First-principles data

orthorhombic CrIrCo2 in Cmcm, No. 63 | PET-OMat-S (machine-learned potential) | lowest Γ-point phonon frequency excluding acoustic modes (imaginary reported as negative): 90.68 cm⁻¹